Simulation summary

| crystal | space group | system | functional | remark | formation energy from the elements [eV per atom] | observed |
|---|---|---|---|---|---|---|
| W3Ti2SiC6 | P-62m | - | DFT (r2SCAN) | - | -0.19 | - |
| PtPdSe4 | P21/c | - | DFT (PBE) | doubtful: it includes the strain energy of another functional's geometry | -0.22 | - |
| YIn3O6 | Pc | - | MACE-MPA-0 (machine-learned potential) | - | -2.18 | - |
| ordered SnSi1.5Ge0.5C2 | P3m1 | - | DFT (PBE) | - | 0.48 | - |
| D03 FeCo3 | - | - | PET-OMat-S (machine-learned potential) | - | 0.03 | - |
| YScN2 | P4/mmm | - | DFT (PBE) | doubtful: it includes the strain energy of another functional's geometry | -1.73 | - |
| ordered MoS0.5Se1.5 | P2/m | 2D sheet, layer number N = 1 | vdW-DF-cx | doubtful: it includes the strain energy of another functional's geometry | -0.71 | - |
| beta-Ge3N4 | P63/m | - | DFT (PBE) | doubtful: it includes the strain energy of another functional's geometry | 0.02 | Ge3N4 (phase not stated): formation enthalpy -65.3 kJ/mol, or -0.0967 eV/atom (298 K) |
| Sn8Ge4Pb3Si | P3m1 | - | DFT-LDA | doubtful: it includes the strain energy of another functional's geometry | 0.16 | - |
| ordered In0.75Al0.25P0.75As0.25 | Aem2 | - | PET-MAD-S 1.6 (machine-learned potential) | - | -0.45 | - |
| ordered TaMo0.5W0.5S4 | - | 2D sheet | SCAN | doubtful: it includes the strain energy of another functional's geometry | -1.03 | - |
| Ga3AlAs3Sb | P3m1 | - | DFT (PBE) | - | -0.30 | - |